Calculated properties

V_O3 (threefold site) with Sn and Sr neighbors in 5 nm of HfO2 over 2.6 nm of SiO2; r²SCAN (Freysoldt); E_b: 2.80 eV; memory window: 4.47 V; common logarithm of the retention lifetime in seconds: 5.73; base-10 logarithm of the erase time t_erase in s: -0.582